Calculated properties

r²SCAN gives tetragonal Ir2TiGe (I4/mmm) a shear modulus of 60.9 GPa, a Young's modulus of 169 GPa, a Poisson ratio of 0.39, a density of 14.6 g/cm³, a hydrostatic bulk modulus of 255 GPa and a universal anisotropy index of 9.6. r²SCAN+rVV10 gives orthorhombic NiTa4Te4 (Pbam) a nearest neighbours (Ni–Ni) of 2.36 Å, a nearest neighbours (Ni–Ta) of 2.59 Å and a nearest neighbours (Ta–Te) of 2.84 Å.